rutile GeO2 (P42/mnm), (100) surface, 13.3 Å film | PBEsol | ionization potential (IP) 8.29 eV
In6Se3Te2S (Cm), two-dimensional structure, 2-layer stack | revPBE+D3(BJ) (remark: doubtful) | ionization potential (IP) 5.25 eV
B3AlP2As2 (Cm), (0 1 0) slab, d_slab = 6.8 Å | LDA | ionization potential (IP) 5.31 eV
LuScAlN3 (Imm2), (0 1 0) slab, d_slab = 9.0 Å | r2SCAN | ionization potential (IP) 3.64 eV
ordered Si0.5Sn0.5 (F-43m), (1 1 0) slab, 8.5 Å thick hydrogen-passivated film | LAK | ionization potential (IP) 4.81 eV
HgZnSeTe (P3m1), (11-20) slab, d_slab = 6.5 Å | r2SCAN | ionization potential (IP) 5.74 eV
CuNbO3 (C2/m), (1 0 0) slab, d_slab = 7.6 Å | PBE | ionization potential (IP) 5.72 eV
β-thorium chloride, (1 1 0) slab, d_slab = 9.0 Å | HSE03 | ionization potential (IP) 8.99 eV
Sb2SeTe2 (R3m), two-dimensional structure, 1-layer | r²SCAN+D4 (remark: doubtful) | ionization potential (IP) 5.04 eV
SnSb2Se2Te2 (R3m), sheet, 1 layer | LDA (remark: doubtful) | ionization potential (IP) 4.88 eV
ordered PbS0.5Se0.5 (R-3m), (11-20) slab, d_slab = 4.3 Å | PBEsol | ionization potential (IP) 4.77 eV
In2AlAs2Sb (Imm2), (010) surface, 8.6 Å film | PBEsol | ionization potential (IP) 4.70 eV